First-principles data

Compound  Symmetry  Case  Functional  Remark  Total effective activation energy Q$_c$ for diffusion parallel to the c axis by the Si antisite/vacancy defect pair at 300 °C, sum of formation and migration terms [eV]
LuSi  Cmcm  0.2 at.% excess Si  RPBE + dilute-defect thermodynamics  the same calculation in r2SCAN missed its lab check on diffusion in compounds; a lower path may exist  1.97